Within r2SCAN+rVV10 with HSE06 band edges, P4/nmm LaOBr(001) on Fd-3m Ge(100), fit 4 is found to have a hole barrier from LaOBr into Ge of -3.34 eV and an electron barrier from Ge into LaOBr of 1.01 eV.
Within r2SCAN+rVV10 with HSE06 band edges, tetragonal Bi$_2$O$_2$Te (101) on a β-KBiS$_2$ (11$\bar{2}$0) substrate, coincidence cell 2 is found to have a hole barrier from Bi$_2$O$_2$Te into KBiS$_2$ of 1.14 eV and an electron barrier from KBiS$_2$ into Bi$_2$O$_2$Te of -0.349 eV.
Within r2SCAN+rVV10 with HSE06 band edges, skutterudite IrAs$_3$ (100) on a cubic SrS (100) substrate is found to have a hole barrier from IrAs$_3$ into SrS of 1.61 eV and an electron barrier from SrS into IrAs$_3$ of -1.08 eV.
trigonal Te (10$\bar{1}$0) on a tetragonal LaCuOSe (100) substrate was studied in r2SCAN+rVV10 with HSE06 band edges, where its hole barrier from Te into LaCuOSe equals 0.133 eV and its electron barrier from LaCuOSe into Te equals -2.08 eV.
tetragonal Ga$_2$AsP (100) [zincblende (110)] on a hexagonal AlN (11$\bar{2}$0) substrate was studied in r2SCAN+rVV10 with HSE06 band edges, where its hole barrier from Ga$_2$AsP into AlN equals 2.53 eV and its electron barrier from AlN into Ga$_2$AsP equals -1.36 eV.
hexagonal ZnO (11$\bar{2}$0) on an α-BiTaO$_4$ (010) substrate was studied in r2SCAN+rVV10 with HSE06 band edges, where its hole barrier from ZnO into BiTaO$_4$ equals 0.581 eV and its electron barrier from BiTaO$_4$ into ZnO equals -1.11 eV.
hexagonal BN (0001) on a tetragonal TeO$_2$ (101) substrate was studied in r2SCAN+rVV10 with HSE06 band edges, where its hole barrier from BN into TeO$_2$ equals 0.321 eV and its electron barrier from TeO$_2$ into BN equals 1.71 eV.
cubic SrTiO$_3$ (100) on a cubic GaSb (100) substrate was studied in r2SCAN+rVV10 with HSE06 band edges, where its hole barrier from SrTiO$_3$ into GaSb equals -3.43 eV and its electron barrier from GaSb into SrTiO$_3$ equals -0.711 eV.